formula & space group & case & method & remark & result \\
\hline
NbInGa & Cmcm & - & PET-OMAD-S (machine-learned potential) & without LO-TO splitting & ω$_{max}$(Γ) 221 cm⁻¹ \\
Fr$_2$NaTl$_3$Cl$_6$ & Amm2 & - & DFT (PBEsol) & - & V/N 36.0 Å³ per atom \\
WNbSi & Pmmn & - & mBEEF & - & DOS near E$_F$ (about ±0.2 eV) 0.495 states/eV per atom \\
Ag2Ga2TeS3 & C2 & - & GW (G0W0 from r²SCAN) & - & computed band gap E$_g$ 1.95 eV \\
MnPt4 & I4/m & - & MACE-MPA-0 (machine-learned potential) & - & highest Γ-point phonon frequency of the simulation cell 188.9 cm⁻¹ \\
Pb$_2$ZnO$_2$Cl$_2$ & C2/m & - & BEEF-vdW & - & compression modulus 27 GPa \\
ordered Hf$_{0.5}$Zr$_{1.5}$Ag & P4mm & - & hybrid DFT (HSE06) & - & DOS near E$_F$ (about ±0.2 eV) 0.372 states/eV per atom; VRH shear modulus G 49.88 GPa; Young's modulus (Voigt–Reuss–Hill average) 129.6 GPa; elastic stiffness c11 178.7 GPa; elastic stiffness c12 55.68 GPa; elastic stiffness c13 88.91 GPa \\
TaIrGe & F-43m & +2% biaxial strain in the (110) plane & DFT (r2SCAN) & without LO-TO splitting & ω$_{max}$(Γ) 206 cm⁻¹ \\
ordered K$_{0.75}$Rb$_{0.25}$Cl & Cmmm & - & G0W0+BSE & - & ground-state direct-exciton binding energy 1.140 eV; energy of the first bright exciton 7.288 eV; real part of the complex refractive index at 589 nm with excitonic effects 1.574 \\
Sr$_2$CAs$_2$ClBr & Cm & -1.5% [010] uniaxial strain & DFT (PBEsol) & - & lowest optical phonon frequency at Γ (imaginary shown as negative) 34.07 cm⁻¹ \\
NbW2S4Te2 & Cm & at 1.5 GPa & BEEF-vdW & - & DOS near E$_F$ (about ±0.2 eV) 0.434 states/eV per atom \\
tetragonal Ag2CuTaTe4 & #111 & - & rev-vdW-DF2 & - & lowest optical phonon frequency at Γ (imaginary shown as negative) -38.00 cm⁻¹ \\
CrAu$_5$ & Cmmm & biaxial ε$_∥$ = -1.5%, (001) plane & DFT (r2SCAN) & - & largest Cr–ligand distance in the first coordination shell 2.905 angstrom \\
IrRhAl$_4$ & C2/m & - & DFT (r2SCAN) & - & formation enthalpy -0.83 eV/atom \\
Ca4BiTe2Br & I4/mmm & - & DFT-LDA & - & computed band gap E$_g$ 1.07 eV \\
Mo$_2$Ru$_4$AgAl & R$\bar{3}$m & -2.4% [0001] uniaxial strain & TM & - & V/N 14.3 Å³ per atom \\
tetragonal NaAcPb2Se4 & #139 & - & B3PW91 & - & computed band gap E$_g$ 1.78 eV \\
CdZn$_2$S$_2$Se & Imm2 & - & DFT-LDA & - & computed direct band gap 0.976 eV \\
LiSrRhF$_6$ & P312 & - & DFT (PBEsol) & - & total (electronic + ionic) dielectric constant 6.5 \\
NaBe$_4$P$_3$ & R$\bar{3}$m & - & DFT (PBEsol) & - & reciprocal of the direction-averaged inverse hole effective mass 0.430 mₑ; VRH shear modulus G 51.25 GPa; Young's modulus (Voigt–Reuss–Hill average) 123.8 GPa; elastic stiffness c11 183.6 GPa; elastic stiffness c12 43.15 GPa \\
AgHg$_2$GaS$_4$ & I$\bar{4}$2m & - & r²SCAN+D3(BJ)+SOC & - & V/N 23.2 Å³ per atom \\
Cs$_2$PdH$_4$ & P4$_2$/mnm & +3.6% [001] uniaxial strain & optPBE-vdW & - & V/N 25.0 Å³ per atom \\
NaScMnCl$_6$ & P312 & - & DFT (PBEsol) & - & lowest optical phonon frequency at Γ (imaginary shown as negative) 66.61 cm⁻¹ \\
GaAl$_2$N$_3$ & P$\bar{3}$m1 & 4 GPa & SevenNet-0 (machine-learned potential) & - & V/N 8.5 Å³ per atom \\
HfIr$_2$Si$_2$ & I4/mmm & - & DFT (PBEsol) & - & compression modulus 233 GPa \\
BaCa$_2$MgO & P4/mmm & - & MACE-MPA-0 (machine-learned potential) & without LO-TO splitting & ω$_{max}$(Γ) 201 cm⁻¹ \\
Cs$_2$Ag$_2$HfSe$_4$ & C222 & - & EV93 & - & electron effective mass 0.40 mₑ \\
rhombohedral LaBiSc2O6 & #146 & - & DFT (r2SCAN) & - & V/N 13.5 Å³ per atom \\
ScZnInO$_4$ & Imma & - & DFT (PBEsol) & doubtful & reciprocal of the direction-averaged inverse hole effective mass 3.201 mₑ \\
ordered Mg$_{0.5}$Zn$_{0.5}$SnO$_3$ & R3 & - & DFT (PBEsol) & - & lowest optical phonon frequency at Γ (imaginary shown as negative) 124.2 cm⁻¹ \\
Sc$_4$PdAg & Cmmm & - & MACE-MPA-0 (machine-learned potential) & - & compression modulus 52 GPa \\
Sn$_3$Si$_2$Ge & Imm2 & biaxial ε$_∥$ = -1%, (001) plane & DFT-LDA & - & V/N 25.8 Å³ per atom \\